Calculated properties

## BiSbTe3 (R3m), sheet, 3 layers
HSE06@PBE results
remark: doubtful
ionization potential (IP): 4.72 eV

## ferroelectric NaNO2, (110)-oriented surface, 14.8 Å film
GGA-PBEsol results
ionization potential (IP): 5.65 eV

## GeCrTe3 (R-3), sheet, 2 layers
HSEsol results
ionization potential (IP): 5.29 eV

## ordered In0.5Ga0.5Sb (P3m1, #156), (11-20)-oriented surface, 9.1 Å film
GGA-PBE results
ionization potential (IP): 4.76 eV

## Sc2Sb2SeTe5 (Cm, #8), (010)-oriented surface, 8.0 Å film
GGA-PBEsol results
ionization potential (IP): 4.87 eV

## chalcopyrite AgGaSe2 (I-42d, #122), (110)-oriented surface, 8.4 Å film
GGA-PBEsol results
ionization potential (IP): 5.68 eV

## In2GaAlAs3P (Cm, #8), (010)-oriented surface, 10.3 Å film
GGA-PBEsol results
ionization potential (IP): 5.11 eV

## ordered Zr0.5Ti0.5S2 (P21/m, #11), (010)-oriented surface, 7.3 Å film
r²SCAN results
ionization potential (IP): 6.23 eV

## ZrO2, (001) film, about 8 Å thick
r²SCAN results
ionization potential (IP): 5.38 eV

## ordered Mg0.75Zn0.25O (P4/mmm, #123), (110)-oriented surface, 10.7 Å film
GGA-PBE results
ionization potential (IP): 4.86 eV

## GaAlO3 (R-3), (11-20) surface, 4.9 Å film
GGA-PBE results
ionization potential (IP): 6.73 eV

## cubic diamond (C), (111)-oriented surface, 8.2 Å film, hydrogen-capped
r²SCAN results
ionization potential (IP): 3.74 eV

## LiNbS3 (R-3, #148), (11-20)-oriented surface, 9.2 Å film
HSE06@PBE results
ionization potential (IP): 6.73 eV

## Cs2CuNbSe4 (Fddd, #70), (100)-oriented surface, 5.7 Å film
GGA-PBEsol results
ionization potential (IP): 3.90 eV

## In4Ga2Se5S, sheet
GGA-PBE results
remark: doubtful
ionization potential (IP): 5.98 eV

## AlH3 (R-3c), (11-20) surface, 8.8 Å film
GGA-PBEsol results
ionization potential (IP): 6.43 eV

## CdHfAs2O8 (I-4m2, #119), (100)-oriented surface, 10.3 Å film
GGA-PBE results
ionization potential (IP): 7.41 eV

## BiSbSeTe2 (R3m, #160), sheet, 3 layers
PBE+D3 results
remark: doubtful
ionization potential (IP): 4.98 eV

## Sn3Se2S4, sheet
PBE0@PBE results
ionization potential (IP): 7.40 eV

## ordered Ge0.5Si0.5O2 (P21/c, #14), (001)-oriented surface, 9.4 Å film
SCAN results
ionization potential (IP): 7.55 eV

## Cd2SeTe (P3m1), (11-20) surface, 4.4 Å film
r²SCAN results
ionization potential (IP): 5.97 eV

## GaAl2NP2 (I-4m2, #119), (100)-oriented surface, 7.3 Å film
GGA-PBE results
ionization potential (IP): 4.98 eV

## ordered AlSe0.5S0.5 (R3m, #160), sheet, 4 layers
HSE06+D3(BJ) results
remark: doubtful
ionization potential (IP): 6.01 eV

## LaCuOS (P4/nmm, #129), (100)-oriented surface, 4.0 Å film
PBEsol+U+D3 results
ionization potential (IP): 4.66 eV